DFT results

Compound  Functional  Remark  Result
interface of zinc oxide with Zn0.75Cd0.25O (substrate: ZnO(0001))  HSE06 with spin–orbit coupling  this method failed a lab check: barrier for holes  VBO (first layer relative to the second layer) -0.061 eV
interface of ZnTe0.25S0.75 with germanium (substrate: Ge(110))  HSE06 with spin–orbit coupling  -  VBO (first layer relative to the second layer) -1.349 eV; calculated energy gap of the first layer 2.096 eV; calculated energy gap of the second layer 0.716 eV
interface of MgTe0.375S0.625 with AlSb0.5P0.5 (substrate: InP(110))  HSE06 with spin–orbit coupling  -  VBO (first layer relative to the second layer) -1.148 eV; calculated energy gap of the first layer 2.818 eV; calculated energy gap of the second layer 1.453 eV
interface of β-AlGa0.5In0.5O3 with β-Ga1.5In0.5O3 (substrate: β-Ga1.5In0.5O3(001))  a dielectric-dependent hybrid with spin–orbit coupling  this method failed a lab check: barrier for holes  VBO (first layer relative to the second layer) -0.212 eV
interface of Y0.5La0.5ScO3 with Bi0.5Y0.5ScO3 (substrate: SrTiO3(001))  a dielectric-dependent hybrid with spin–orbit coupling  -  VBO (first layer relative to the second layer) -0.922 eV; calculated energy gap of the first layer 6.366 eV; calculated energy gap of the second layer 4.160 eV
interface of In0.0625Al0.0625Ga0.875N with gallium nitride (substrate: GaN(0001))  HSE06 with spin–orbit coupling  this method failed a lab check: barrier for holes  VBO (first layer relative to the second layer) 0.056 eV
interface of Ga0.5625Al0.4375N with gallium nitride (substrate: GaN(0001))  HSE06 with spin–orbit coupling  this method failed a lab check: barrier for holes  VBO (first layer relative to the second layer) -0.286 eV
interface of gallium arsenide with MgS0.875Se0.0625Te0.0625 (substrate: Ge(110))  HSE06 with spin–orbit coupling  -  VBO (first layer relative to the second layer) 1.836 eV; calculated energy gap of the first layer 1.306 eV; calculated energy gap of the second layer 3.610 eV
interface of SrTi0.5Sn0.5O3 with LaIn0.5Ga0.5O3 (substrate: KTaO3(001))  a dielectric-dependent hybrid with spin–orbit coupling  -  VBO (first layer relative to the second layer) -0.264 eV; calculated energy gap of the first layer 5.191 eV; calculated energy gap of the second layer 5.373 eV
interface of β-In0.5Al0.5GaO3 with β-Ga1.5In0.5O3 (substrate: β-Ga1.5In0.5O3(001))  a dielectric-dependent hybrid with spin–orbit coupling  this method failed a lab check: barrier for holes  VBO (first layer relative to the second layer) 0.128 eV
interface of aluminum nitride with Ga0.1875Al0.8125N (substrate: Al0.1875Ga0.8125N(0001))  HSE06 with spin–orbit coupling  this method failed a lab check: barrier for holes  VBO (first layer relative to the second layer) -0.058 eV
interface of β-Al1.25In0.5Ga0.25O3 with β-AlGa0.75In0.25O3 (substrate: β-Ga2O3(−201))  a dielectric-dependent hybrid with spin–orbit coupling  this method failed a lab check: barrier for holes  VBO (first layer relative to the second layer) 0.176 eV